Relaxed structures from a DFT study of interstitial H in amorphous In-Nb oxide (In:Nb = 5:1)

They can include metastable forms and reference structures, such as a clean host or a free molecule. Learned potentials proposed many of the starting structures, and made any amorphous part.

A periodic cell (HIn50Nb10O100, charge +1), relaxed in r2SCAN:
161
Lattice="12.9626 0 0 0 12.9626 0 0 0 12.9626" pbc="T T T"
O 8.172 8.102 0.03
In 11.856 5.142 0.072
O 2.888 2.078 0.241
O 10.419 3.547 0.209
O 7.089 5.297 0.347
In 4.333 3.646 0.412
O 3.362 9.958 0.356
In 4.966 11.502 0.516
O 5.321 7.684 0.677
In 2.189 6.013 0.78
Nb 9.216 12.475 0.907
O 0.682 4.332 0.973
In 8.926 4.587 1.148
In 9.484 9.351 1.173
O 12.891 9.926 1.289
In 1.658 11.095 1.294
In 7.096 7.278 1.661
O 10.529 1.039 1.751
In 12.714 7.878 1.795
O 3.471 12.412 1.821
O 5.231 2.253 1.912
O 3.608 4.844 1.927
H 10.039 1.811 2.081
O 10.105 11.205 2.109
In 3.188 1.443 2.334
O 8.123 2.945 2.278
O 11.741 5.897 2.267
O 5.693 10.779 2.287
O 1.649 7.242 2.352
O 7.843 12.557 2.375
O 8.655 6.106 2.499
O 7.851 9.333 2.483
O 10.783 8.484 2.562
O 0.141 12.173 2.811
O 1.277 2.107 2.894
In 12.375 1.105 2.975
In 0.04 4.387 2.976
In 11.817 10.42 3.066
Nb 6.563 2.614 3.195
O 2.188 10.456 3.289
Nb 7.41 10.982 3.299
O 11.539 2.928 3.354
O 6.201 7.504 3.528
In 10.286 6.688 3.692
In 4.158 11.163 3.651
O 5.917 4.241 3.931
O 0.112 8.906 4.033
In 3.729 4.776 4.077
In 2.165 8.375 4.065
O 3.712 2.484 4.246
O 6.419 1.202 4.427
O 1.479 4.587 4.407
O 3.591 6.845 4.475
In 1.24 11.962 4.622
O 4.062 9.334 4.708
O 6.109 11.407 4.699
O 3.234 12.744 4.669
O 8.608 10.498 4.783
In 10.262 3.294 4.887
In 1.783 2.423 5.034
O 8.217 3.134 5.045
O 11.139 5.143 4.963
Nb 5.24 7.861 4.978
O 9.467 0.195 5.083
O 0.213 0.892 5.103
O 11.44 10.903 5.161
O 8.683 6.394 5.347
In 7.233 4.976 5.447
O 10.747 7.879 5.502
In 4.622 0.978 5.714
O 5.649 6.26 5.955
In 8.662 8.433 5.997
In 12.486 8.924 6.002
Nb 9.87 11.589 5.987
In 7.961 1.278 6.126
O 6.585 8.883 6.15
O 3.342 4.631 6.299
O 1.371 7.705 6.266
In 1.388 5.413 6.405
O 1.153 11.097 6.455
O 10.589 2.321 6.662
In 6.469 10.902 6.727
O 0.989 3.184 6.808
In 10.654 6.086 6.791
O 6.044 1.926 6.925
O 2.988 1.269 7.03
In 12.497 1.629 6.986
O 9.253 10.084 7.185
O 7.978 12.329 7.152
O 4.821 12.173 7.313
O 12.602 5.813 7.487
O 4.101 9.017 7.455
O 6.943 4.515 7.554
In 4.766 5.428 7.631
O 10.802 12.379 7.563
In 2.64 12.171 7.713
O 9.293 7.411 7.832
O 12.008 9.387 7.989
In 2.115 8.334 8.145
In 12.665 11.349 8.143
O 0.661 0.316 8.176
O 8.253 1.822 8.254
In 2.625 2.81 8.372
O 9.906 4.827 8.374
Nb 6.391 2.766 8.602
O 6.326 7.032 8.572
In 10.052 2.82 8.706
O 4.645 3.601 8.711
In 8.122 5.913 8.723
O 3.709 6.864 8.686
Nb 5.251 8.531 8.799
O 1.79 10.34 8.793
O 12.202 2.742 8.928
In 10.042 9.105 8.896
O 6.228 10.252 8.902
O 1.99 4.651 9.018
In 9.123 12.711 9.072
In 12.873 4.768 9.213
In 5.417 12.246 9.404
O 1.241 7.188 9.71
O 5.732 1.396 9.758
O 3.36 12.319 9.859
In 12.905 1.101 10.106
O 7.392 3.668 10.07
O 9.82 10.93 10.057
O 10.242 1.266 10.182
O 12.679 11.978 10.225
O 10.888 7.547 10.317
O 8.372 8.639 10.288
O 1.986 1.984 10.366
O 4.394 8.695 10.44
O 7.357 12.391 10.354
In 2.936 5.992 10.452
In 1.651 10.98 10.738
O 8.154 6.04 10.829
O 5.185 5.695 11.021
In 12.838 7.769 11.093
In 7.642 10.389 11.078
O 12.829 4.667 11.224
Nb 6.68 4.862 11.498
O 0.205 9.718 11.459
In 3.149 0.685 11.603
In 6.784 1.212 11.649
Nb 9.38 7.483 11.603
In 11.401 10.859 11.553
O 12.672 1.771 12.057
O 2.832 4.644 12.113
O 5.78 10.113 12.08
O 5.098 0.103 12.16
O 5.936 3.124 12.152
In 1.239 3.212 12.162
O 2.953 7.35 12.193
In 10.605 1.678 12.284
O 10.484 9.1 12.337
Nb 4.364 8.631 12.441
O 1.897 12.151 12.4
O 10.761 12.472 12.667
O 8.492 1.05 12.803
O 10.042 6.163 12.774
O 0.138 6.897 12.927
O 8.366 11.103 12.951

A periodic cell (HIn50Nb10O100, charge +1), relaxed in HSE06:
161
Lattice="12.9626 0 0 0 12.9626 0 0 0 12.9626" pbc="T T T"
In 11.847 5.133 0.044
O 8.206 8.101 0.05
O 2.886 2.074 0.235
O 10.405 3.541 0.203
O 7.112 5.301 0.326
In 4.325 3.638 0.399
O 3.384 9.937 0.387
In 4.953 11.502 0.521
O 5.357 7.692 0.656
In 2.183 6.003 0.787
Nb 9.258 12.456 0.897
O 0.663 4.334 0.963
In 8.918 4.58 1.137
In 9.51 9.344 1.197
O 12.951 9.902 1.337
In 1.69 11.082 1.311
O 10.561 1.019 1.75
In 7.116 7.276 1.653
In 12.704 7.861 1.764
O 3.458 12.419 1.815
O 5.207 2.276 1.933
O 3.599 4.836 1.918
O 10.207 11.197 2.029
H 10.085 1.797 2.069
In 3.184 1.441 2.332
O 8.072 2.977 2.283
O 11.729 5.89 2.262
O 1.622 7.237 2.345
O 5.703 10.834 2.293
O 7.931 12.51 2.403
O 8.682 6.115 2.464
O 7.864 9.357 2.482
O 10.812 8.478 2.581
O 1.274 2.1 2.869
O 0.161 12.165 2.854
In 12.389 1.089 2.982
In 0.008 4.375 2.951
In 11.857 10.409 3.087
Nb 6.534 2.641 3.203
O 2.222 10.468 3.304
Nb 7.409 10.98 3.311
O 11.547 2.902 3.381
O 6.193 7.502 3.496
In 10.281 6.674 3.696
In 4.182 11.167 3.667
O 5.899 4.248 3.956
In 2.179 8.391 4.028
In 3.712 4.801 4.063
O 0.15 8.943 4.096
O 3.68 2.503 4.254
O 6.392 1.227 4.415
O 1.433 4.596 4.392
O 3.593 6.868 4.428
In 1.28 11.979 4.639
O 3.261 12.759 4.648
O 4.081 9.326 4.701
O 6.118 11.414 4.706
O 8.617 10.529 4.769
In 10.25 3.262 4.895
Nb 5.253 7.858 4.946
In 1.753 2.47 4.995
O 11.077 5.125 4.97
O 9.455 0.201 5.13
O 0.249 0.915 5.106
O 8.212 3.134 5.059
O 11.407 10.908 5.162
O 8.648 6.413 5.317
In 7.226 4.979 5.46
O 10.75 7.842 5.514
In 4.586 1.009 5.721
O 5.633 6.28 5.942
In 8.658 8.412 6.009
In 12.476 8.883 6.024
Nb 9.859 11.586 5.992
In 7.909 1.257 6.107
O 6.592 8.894 6.079
O 3.32 4.696 6.265
O 1.353 7.68 6.322
In 1.367 5.426 6.389
O 1.184 11.159 6.481
O 10.657 2.328 6.659
In 6.457 10.889 6.724
O 1.036 3.188 6.815
In 10.646 6.061 6.801
O 6.018 1.918 6.924
In 12.55 1.65 6.989
O 3.006 1.247 7.089
O 9.233 10.065 7.165
O 7.957 12.322 7.174
O 4.821 12.155 7.318
O 6.902 4.541 7.546
O 12.589 5.752 7.499
O 4.095 8.998 7.49
In 4.749 5.432 7.61
O 10.776 12.342 7.572
In 2.652 12.17 7.75
O 9.294 7.395 7.835
O 11.99 9.411 7.974
In 12.66 11.361 8.126
O 0.649 0.321 8.188
O 8.23 1.875 8.191
In 2.129 8.326 8.167
O 9.856 4.803 8.337
In 2.646 2.8 8.394
Nb 6.398 2.77 8.586
O 6.35 7.083 8.556
In 10.053 2.807 8.662
O 4.649 3.588 8.662
In 8.105 5.91 8.729
O 3.73 6.844 8.717
Nb 5.242 8.523 8.824
O 1.79 10.334 8.812
O 12.198 2.718 8.94
In 10.021 9.109 8.884
O 6.202 10.233 8.888
O 2.008 4.625 9.063
In 9.107 12.693 9.069
In 12.903 4.715 9.214
In 5.431 12.259 9.376
O 1.266 7.207 9.741
O 5.787 1.411 9.762
O 3.389 12.321 9.868
O 7.356 3.715 10.04
O 9.819 10.928 10.036
In 12.941 1.093 10.106
O 10.142 1.293 10.16
O 12.67 11.982 10.214
O 10.876 7.584 10.321
O 8.375 8.664 10.313
O 1.996 1.963 10.384
O 7.34 12.367 10.353
In 2.938 5.993 10.474
O 4.423 8.665 10.479
In 1.61 10.975 10.739
O 8.14 6.068 10.826
O 5.186 5.672 11.036
In 12.824 7.777 11.082
In 7.621 10.389 11.109
O 12.829 4.647 11.218
Nb 6.683 4.868 11.492
O 0.163 9.723 11.452
In 11.367 10.859 11.525
In 3.151 0.661 11.617
Nb 9.379 7.5 11.605
In 6.782 1.203 11.672
O 12.646 1.787 12.024
O 2.82 4.64 12.124
O 5.771 10.121 12.102
O 5.096 0.127 12.202
In 10.579 1.685 12.24
O 5.955 3.135 12.165
In 1.235 3.204 12.166
O 2.975 7.339 12.23
O 10.477 9.106 12.35
O 1.917 12.115 12.396
Nb 4.372 8.624 12.457
O 10.752 12.493 12.616
O 10.057 6.162 12.72
O 8.493 1.03 12.815
O 0.12 6.891 12.905
O 8.386 11.114 12.952

A periodic cell (HIn50Nb10O100, charge -1), relaxed in r2SCAN:
161
Lattice="12.9626 0 0 0 12.9626 0 0 0 12.9626" pbc="T T T"
O 8.198 8.09 0.017
In 11.853 5.184 0.066
O 8.528 11.08 0.091
O 2.823 2.07 0.19
O 10.458 3.504 0.181
O 7.124 5.274 0.329
In 4.275 3.635 0.417
O 3.44 9.994 0.399
O 5.387 7.687 0.646
In 5.146 11.518 0.603
In 2.171 6.067 0.746
O 0.689 4.401 0.893
In 8.929 4.466 1.149
In 9.471 9.414 1.115
Nb 9.286 12.668 1.137
In 1.698 11.134 1.253
O 12.793 10.137 1.421
In 7.155 7.236 1.662
In 12.719 8.003 1.769
O 5.099 2.271 1.89
O 3.579 4.896 1.911
O 10.569 0.758 1.951
O 3.83 12.445 1.969
In 2.908 1.345 2.245
O 7.945 2.937 2.245
O 11.812 5.953 2.269
O 1.688 7.399 2.252
O 5.79 10.554 2.317
O 7.654 12.57 2.278
O 9.762 11.136 2.409
O 1.194 12.894 2.409
O 8.685 6.003 2.498
O 10.761 8.492 2.526
O 7.915 9.162 2.546
In 12.458 1.107 2.873
O 1.207 2.499 2.893
In 0.062 4.377 2.94
Nb 6.415 2.563 3.166
In 11.617 10.387 3.224
O 2.211 10.455 3.235
Nb 7.513 10.897 3.229
O 11.526 2.927 3.254
O 6.146 7.365 3.482
H 12.274 12.062 3.612
In 10.305 6.665 3.665
In 4.233 11.146 3.673
O 5.81 4.185 3.973
In 2.148 8.412 4.043
O 0.08 8.894 4.042
In 3.691 4.811 4.056
O 3.633 2.293 4.201
O 6.343 1.159 4.427
O 1.471 4.738 4.43
O 3.531 6.852 4.508
In 1.216 11.957 4.461
O 6.191 11.37 4.648
O 4.067 9.301 4.687
In 10.227 3.197 4.76
O 11.06 5.075 4.936
Nb 5.237 7.819 4.941
O 8.536 10.379 4.867
O 0.282 0.938 5.019
In 1.75 2.549 5.006
O 8.189 3.094 5.027
O 9.364 0.089 5.081
O 3.228 12.4 5.082
O 8.641 6.377 5.334
In 7.214 4.934 5.413
O 11.251 10.679 5.377
O 10.746 7.829 5.499
In 4.563 0.964 5.702
O 5.615 6.215 5.922
In 8.641 8.394 6.005
In 12.484 8.911 6.042
In 7.882 1.239 6.081
O 6.534 8.813 6.141
Nb 9.738 11.526 6.077
O 3.343 4.579 6.314
O 1.372 7.721 6.294
O 0.963 11.035 6.315
In 1.413 5.469 6.443
O 10.607 2.288 6.582
In 6.456 10.859 6.684
O 0.963 3.22 6.805
In 10.629 6.032 6.753
In 12.517 1.622 6.911
O 5.984 1.94 6.913
O 2.99 1.283 7.069
O 7.912 12.33 7.192
O 9.081 10.042 7.292
O 4.855 12.153 7.332
O 6.938 4.501 7.535
O 12.582 5.832 7.481
O 4.091 9.063 7.486
In 2.643 12.11 7.455
In 4.79 5.42 7.635
O 10.725 12.344 7.611
O 9.294 7.365 7.833
O 0.643 0.282 8.084
In 2.14 8.375 8.143
O 11.972 9.362 8.052
In 12.625 11.34 8.095
O 8.216 1.841 8.187
In 2.639 2.858 8.345
O 9.93 4.785 8.374
Nb 6.38 2.735 8.594
In 10.043 2.764 8.623
O 6.334 7.014 8.559
O 4.647 3.618 8.745
In 8.125 5.865 8.715
O 3.713 6.862 8.664
O 1.775 10.408 8.687
Nb 5.278 8.536 8.797
O 12.187 2.696 8.893
In 10.012 9.075 8.924
O 6.246 10.223 8.854
O 1.942 4.692 8.998
In 9.092 12.67 9.099
In 12.805 4.733 9.177
In 5.426 12.194 9.399
O 1.284 7.301 9.74
O 5.75 1.369 9.761
O 3.382 12.298 9.863
In 0.022 1.084 10.041
O 7.378 3.666 10.058
O 9.838 10.915 10.102
O 10.14 1.273 10.153
O 12.683 11.983 10.195
O 2.015 1.996 10.326
O 10.891 7.488 10.303
O 8.38 8.646 10.335
In 2.93 6.034 10.441
O 4.442 8.71 10.448
O 7.356 12.366 10.382
In 1.68 11.028 10.663
O 8.16 6.023 10.814
O 5.189 5.707 11.017
In 12.814 7.849 11.075
O 12.806 4.708 11.19
In 7.778 10.423 11.227
Nb 6.668 4.847 11.494
O 0.269 9.782 11.521
In 3.208 0.679 11.563
Nb 9.391 7.444 11.603
In 11.416 10.896 11.603
In 6.803 1.203 11.669
O 12.67 1.784 11.969
O 5.894 3.123 12.14
In 1.22 3.242 12.102
O 2.828 4.662 12.079
O 5.844 10.136 12.099
O 5.132 0.107 12.201
In 10.603 1.642 12.218
O 2.995 7.383 12.192
O 10.577 9.034 12.333
O 1.963 12.154 12.367
Nb 4.413 8.671 12.458
O 10.764 12.491 12.7
O 8.498 1.082 12.843
O 10.013 6.114 12.785
O 0.113 6.974 12.911

A periodic cell (HIn50Nb10O100, charge -1), relaxed in HSE06:
161
Lattice="12.9626 0 0 0 12.9626 0 0 0 12.9626" pbc="T T T"
In 11.843 5.167 0.044
O 8.226 8.082 0.031
O 8.562 11.071 0.098
O 2.823 2.054 0.194
O 10.428 3.506 0.177
O 7.139 5.273 0.307
In 4.268 3.615 0.416
O 3.446 9.956 0.399
O 5.412 7.694 0.634
In 5.117 11.5 0.567
In 2.169 6.047 0.754
O 0.673 4.399 0.882
In 8.912 4.47 1.143
In 9.503 9.402 1.136
Nb 9.356 12.633 1.134
In 1.732 11.152 1.281
O 12.869 10.102 1.462
In 7.166 7.256 1.664
In 12.711 7.982 1.727
O 10.621 0.74 1.926
O 5.085 2.279 1.915
O 3.575 4.887 1.904
O 3.784 12.426 1.892
O 1.658 7.384 2.242
In 2.908 1.334 2.257
O 7.909 2.973 2.256
O 11.795 5.931 2.257
O 5.813 10.63 2.302
O 9.9 11.125 2.346
O 7.768 12.547 2.329
O 1.193 12.902 2.419
O 8.705 6.03 2.458
O 10.805 8.481 2.547
O 7.921 9.202 2.528
In 12.471 1.102 2.887
O 1.206 2.5 2.867
In 0.038 4.362 2.913
Nb 6.395 2.6 3.176
In 11.697 10.372 3.246
Nb 7.523 10.909 3.245
O 11.536 2.906 3.298
O 2.235 10.479 3.255
O 6.146 7.388 3.47
In 4.263 11.166 3.645
In 10.303 6.649 3.66
H 12.349 12.036 3.684
O 5.806 4.208 3.986
In 3.673 4.835 4.047
In 2.171 8.439 3.987
O 0.129 8.915 4.121
O 3.612 2.384 4.217
O 6.326 1.196 4.414
O 1.423 4.75 4.414
O 3.532 6.884 4.458
In 1.282 12 4.495
O 6.224 11.367 4.646
O 4.095 9.316 4.659
In 10.219 3.181 4.78
O 8.583 10.385 4.837
O 11.004 5.069 4.943
Nb 5.241 7.83 4.92
O 3.3 12.532 4.896
O 0.304 0.972 5.022
In 1.717 2.599 4.967
O 9.368 0.08 5.125
O 8.189 3.098 5.051
O 8.604 6.392 5.309
In 7.2 4.941 5.433
O 11.273 10.68 5.408
O 10.733 7.792 5.501
In 4.528 1.027 5.701
O 5.596 6.245 5.919
In 8.63 8.385 5.999
In 7.852 1.218 6.066
O 6.539 8.837 6.081
In 12.451 8.838 6.067
Nb 9.748 11.509 6.081
O 3.313 4.658 6.279
In 1.377 5.478 6.421
O 1.338 7.69 6.373
O 1.098 11.188 6.389
O 10.656 2.287 6.583
In 6.435 10.858 6.683
O 1.009 3.22 6.812
In 10.6 6.006 6.761
In 12.559 1.649 6.918
O 5.973 1.921 6.914
O 3.003 1.254 7.127
O 7.905 12.317 7.202
O 9.077 10.024 7.269
O 4.835 12.13 7.331
O 6.886 4.528 7.534
O 12.552 5.764 7.485
O 4.075 9.014 7.503
In 4.758 5.424 7.616
In 2.658 12.138 7.6
O 10.708 12.305 7.623
O 9.282 7.358 7.827
O 11.962 9.385 8.033
O 0.609 0.314 8.131
O 8.198 1.888 8.136
In 12.635 11.351 8.077
In 2.137 8.35 8.184
O 9.851 4.764 8.328
In 2.64 2.832 8.378
O 6.341 7.064 8.549
Nb 6.384 2.739 8.577
In 10.04 2.758 8.589
O 4.643 3.593 8.687
In 8.095 5.877 8.717
O 3.724 6.837 8.71
O 1.761 10.369 8.747
Nb 5.253 8.53 8.816
O 6.203 10.21 8.833
O 12.174 2.7 8.903
In 9.993 9.074 8.911
O 1.962 4.653 9.047
In 9.085 12.649 9.095
In 12.843 4.705 9.187
In 5.438 12.206 9.382
O 5.803 1.378 9.756
O 1.28 7.273 9.772
O 3.387 12.304 9.841
O 7.341 3.693 10.036
In 0.001 1.084 10.054
O 10.08 1.288 10.132
O 9.826 10.905 10.086
O 12.667 11.98 10.19
O 10.871 7.522 10.297
O 2.004 1.969 10.351
O 8.379 8.664 10.352
O 7.349 12.339 10.376
In 2.928 6.014 10.469
O 4.441 8.695 10.473
In 1.623 11.01 10.686
O 8.141 6.041 10.808
O 5.191 5.676 11.031
In 12.789 7.84 11.068
O 12.802 4.678 11.19
In 7.776 10.423 11.259
Nb 6.669 4.843 11.491
O 0.209 9.769 11.51
In 3.196 0.657 11.571
Nb 9.38 7.456 11.601
In 11.376 10.887 11.573
In 6.806 1.191 11.685
O 12.634 1.799 11.957
In 1.213 3.225 12.112
O 2.82 4.64 12.094
O 5.844 10.123 12.107
O 5.127 0.102 12.179
In 10.567 1.651 12.194
O 5.912 3.123 12.16
O 3.016 7.354 12.22
O 10.567 9.03 12.341
O 1.979 12.118 12.36
Nb 4.417 8.649 12.462
O 10.031 6.116 12.724
O 10.768 12.5 12.658
O 8.503 1.046 12.85
O 0.098 6.956 12.89

A periodic cell (HIn50Nb10O100, charge +1), relaxed in r2SCAN:
161
Lattice="12.9626 0 0 0 12.9626 0 0 0 12.9626" pbc="T T T"
In 11.886 5.199 0.084
O 8.265 8 0.07
O 8.532 11.072 0.078
O 2.866 2.075 0.23
O 7.034 5.3 0.311
O 3.376 9.986 0.288
In 4.314 3.643 0.401
O 10.511 3.366 0.528
In 5.022 11.499 0.504
O 5.346 7.719 0.65
In 2.202 6.029 0.769
O 0.67 4.34 0.973
In 8.852 4.629 1.128
In 9.491 9.417 1.126
Nb 9.346 12.632 1.109
O 12.866 9.969 1.261
In 1.663 11.114 1.272
H 10.724 2.902 1.372
In 7.082 7.324 1.69
O 10.574 0.877 1.831
In 12.712 7.925 1.755
O 3.503 12.401 1.788
O 5.191 2.255 1.899
O 3.606 4.86 1.917
O 8.036 3.008 2.218
O 11.721 5.933 2.214
In 3.182 1.419 2.333
O 1.619 7.236 2.345
O 5.717 10.726 2.267
O 10.004 11.187 2.282
O 7.77 12.581 2.334
O 8.632 6.123 2.505
O 10.783 8.505 2.524
O 7.864 9.291 2.486
O 0.169 12.161 2.81
O 1.28 2.091 2.884
In 12.371 1.098 2.956
In 0.029 4.455 2.985
In 11.81 10.437 3.071
Nb 6.522 2.629 3.176
O 11.523 2.97 3.203
O 2.209 10.441 3.247
Nb 7.448 10.966 3.257
O 6.167 7.498 3.544
In 4.179 11.152 3.615
In 10.277 6.723 3.661
O 5.889 4.251 3.928
O 0.109 8.925 4.024
In 3.716 4.784 4.077
In 2.155 8.38 4.052
O 3.704 2.498 4.24
O 6.402 1.204 4.404
O 1.471 4.597 4.407
O 3.561 6.848 4.489
In 1.258 11.955 4.605
O 3.244 12.752 4.607
O 4.05 9.342 4.706
O 6.132 11.391 4.651
In 10.247 3.274 4.768
O 8.587 10.47 4.804
O 11.132 5.134 4.889
In 1.769 2.424 5.013
O 8.206 3.134 4.992
Nb 5.216 7.866 4.998
O 9.446 0.173 5.059
O 0.193 0.893 5.074
O 11.44 10.891 5.177
In 7.221 4.972 5.436
O 8.683 6.382 5.356
O 10.739 7.873 5.484
In 4.605 0.982 5.694
O 5.628 6.248 5.949
In 8.653 8.433 5.999
In 12.476 8.918 5.995
Nb 9.857 11.575 5.972
In 7.937 1.273 6.076
O 6.575 8.869 6.157
O 3.324 4.619 6.317
O 1.348 7.698 6.263
In 1.378 5.413 6.416
O 1.163 11.098 6.44
O 10.601 2.35 6.573
In 10.633 6.056 6.741
In 6.456 10.906 6.686
O 0.975 3.178 6.79
O 6.023 1.931 6.897
O 2.971 1.263 7.006
In 12.485 1.619 6.956
O 7.969 12.326 7.133
O 9.266 10.08 7.196
O 4.814 12.175 7.291
O 4.089 8.983 7.409
O 6.929 4.512 7.541
O 12.572 5.79 7.472
O 10.797 12.383 7.549
In 4.766 5.42 7.637
In 2.648 12.165 7.705
O 9.291 7.406 7.824
O 12.017 9.373 7.993
O 0.664 0.307 8.143
In 2.111 8.33 8.135
In 12.661 11.343 8.132
O 8.236 1.838 8.179
In 2.623 2.825 8.335
O 9.9 4.817 8.344
Nb 6.386 2.741 8.584
In 10.038 2.802 8.619
O 6.326 7.041 8.56
O 4.639 3.585 8.707
In 8.113 5.899 8.693
O 3.697 6.856 8.68
Nb 5.251 8.539 8.763
O 6.22 10.246 8.826
O 1.795 10.34 8.781
O 12.178 2.713 8.905
In 10.05 9.078 8.895
O 1.946 4.639 9.023
In 9.112 12.659 9.031
In 12.825 4.753 9.209
In 5.436 12.204 9.404
O 5.76 1.359 9.735
O 1.229 7.186 9.699
O 3.375 12.31 9.857
In 0.004 1.089 10.068
O 10.168 1.252 10.104
O 7.385 3.643 10.06
O 9.844 10.896 10.058
O 12.678 11.976 10.21
O 10.882 7.456 10.291
O 7.382 12.366 10.349
O 1.998 1.981 10.357
In 2.916 5.989 10.44
O 8.403 8.636 10.355
O 4.392 8.73 10.407
In 1.661 10.988 10.727
O 8.089 6.046 10.788
O 5.142 5.67 10.977
In 12.812 7.787 11.059
O 12.762 4.622 11.228
In 7.773 10.437 11.21
O 0.222 9.72 11.448
Nb 6.639 4.847 11.465
In 3.173 0.683 11.599
In 6.819 1.201 11.638
Nb 9.374 7.429 11.582
In 11.408 10.832 11.574
O 12.629 1.785 12.002
O 5.123 0.102 12.148
O 5.909 3.105 12.127
O 2.802 4.646 12.106
O 5.84 10.115 12.064
In 10.589 1.536 12.153
In 1.223 3.205 12.158
O 2.982 7.353 12.181
O 10.565 8.969 12.332
Nb 4.383 8.65 12.4
O 1.873 12.181 12.382
O 9.969 5.878 12.642
O 10.795 12.431 12.671
O 8.538 1.073 12.785
O 0.161 6.925 12.897

A periodic cell (HIn50Nb10O100, charge +1), relaxed in HSE06:
161
Lattice="12.9626 0 0 0 12.9626 0 0 0 12.9626" pbc="T T T"
In 11.876 5.187 0.054
O 8.297 8.005 0.093
O 8.569 11.068 0.08
O 2.866 2.073 0.218
O 7.056 5.303 0.292
O 3.395 9.959 0.328
In 4.31 3.637 0.383
O 10.46 3.358 0.487
In 4.99 11.499 0.51
O 5.383 7.724 0.638
In 2.194 6.013 0.775
O 0.645 4.333 0.958
In 8.851 4.649 1.124
Nb 9.419 12.601 1.093
In 9.521 9.418 1.153
H 10.646 2.828 1.291
O 12.943 9.934 1.31
In 1.695 11.105 1.289
In 7.104 7.35 1.699
In 12.696 7.9 1.709
O 10.61 0.897 1.776
O 3.485 12.415 1.789
O 5.172 2.287 1.919
O 3.593 4.846 1.904
O 7.995 3.051 2.225
O 11.704 5.918 2.201
O 10.192 11.197 2.164
In 3.178 1.429 2.323
O 1.587 7.229 2.33
O 5.71 10.789 2.281
O 7.894 12.516 2.385
O 8.645 6.144 2.491
O 10.817 8.495 2.546
O 7.877 9.334 2.483
O 0.192 12.16 2.846
In 12.377 1.086 2.944
O 1.275 2.083 2.852
In 12.956 4.44 2.957
In 11.883 10.409 3.102
Nb 6.501 2.669 3.183
O 11.54 2.94 3.261
O 2.23 10.457 3.265
Nb 7.415 10.969 3.287
O 6.156 7.529 3.526
In 4.184 11.164 3.642
In 10.275 6.715 3.668
O 5.868 4.267 3.954
In 2.172 8.395 4.001
In 3.695 4.813 4.06
O 0.153 8.947 4.101
O 3.667 2.516 4.246
O 6.38 1.236 4.383
O 1.423 4.609 4.386
O 3.565 6.876 4.436
In 1.286 11.983 4.628
O 3.261 12.767 4.608
O 4.058 9.344 4.708
O 6.122 11.414 4.678
In 10.234 3.255 4.783
O 8.599 10.512 4.779
O 11.074 5.128 4.895
In 1.731 2.474 4.964
O 8.198 3.144 5.001
Nb 5.222 7.877 4.981
O 9.441 0.185 5.111
O 0.225 0.917 5.072
O 11.412 10.896 5.179
O 8.652 6.4 5.345
In 7.209 4.983 5.45
O 10.74 7.844 5.501
In 4.564 1.022 5.698
O 5.612 6.282 5.943
In 8.649 8.415 6.019
In 12.473 8.869 6.03
Nb 9.85 11.574 5.974
In 7.884 1.258 6.053
O 6.589 8.895 6.083
O 3.3 4.687 6.273
O 1.331 7.663 6.332
In 1.351 5.422 6.4
O 1.189 11.154 6.464
O 10.666 2.356 6.569
In 6.444 10.899 6.699
O 1.019 3.181 6.793
In 10.619 6.035 6.751
O 5.991 1.922 6.891
In 12.534 1.638 6.954
O 2.987 1.24 7.068
O 9.244 10.065 7.179
O 7.95 12.327 7.16
O 4.812 12.156 7.31
O 4.101 8.943 7.432
O 6.873 4.547 7.532
O 12.552 5.726 7.485
In 4.742 5.416 7.608
O 10.775 12.34 7.559
In 2.661 12.162 7.737
O 9.292 7.39 7.836
O 12 9.393 7.987
O 8.2 1.93 8.094
In 12.658 11.351 8.113
O 0.65 0.31 8.15
In 2.14 8.318 8.155
O 9.848 4.791 8.303
In 2.639 2.811 8.356
Nb 6.393 2.746 8.565
In 10.036 2.785 8.568
O 6.37 7.102 8.555
O 4.636 3.569 8.656
In 8.099 5.888 8.707
O 3.733 6.83 8.717
Nb 5.247 8.525 8.795
O 6.191 10.226 8.82
O 1.811 10.329 8.796
O 12.168 2.682 8.916
In 10.032 9.074 8.886
In 9.102 12.607 9.031
O 1.963 4.613 9.059
In 12.853 4.689 9.205
In 5.448 12.216 9.383
O 5.824 1.372 9.74
O 1.27 7.206 9.728
O 3.4 12.313 9.869
O 7.345 3.701 10.02
O 9.851 10.877 10.041
In 0.037 1.074 10.065
O 10.049 1.268 10.064
O 12.678 11.972 10.196
O 10.873 7.487 10.307
O 2.003 1.961 10.376
O 8.409 8.655 10.396
O 7.367 12.326 10.35
In 2.924 5.983 10.461
O 4.42 8.699 10.452
In 1.628 10.979 10.723
O 8.094 6.066 10.797
O 5.147 5.651 11.002
In 12.81 7.786 11.041
O 12.767 4.61 11.216
In 7.749 10.43 11.255
O 0.189 9.717 11.436
Nb 6.646 4.854 11.463
In 11.383 10.819 11.547
In 3.174 0.661 11.61
Nb 9.377 7.446 11.595
In 6.82 1.186 11.661
O 12.592 1.803 11.958
In 10.553 1.531 12.085
O 5.933 3.116 12.138
O 2.789 4.638 12.114
O 5.828 10.122 12.101
O 5.12 0.124 12.188
In 1.214 3.196 12.157
O 3.005 7.337 12.223
Nb 4.39 8.636 12.424
O 10.57 8.968 12.356
O 1.901 12.139 12.378
O 9.979 5.891 12.63
O 10.796 12.447 12.604
O 8.542 1.037 12.784
O 0.144 6.909 12.868
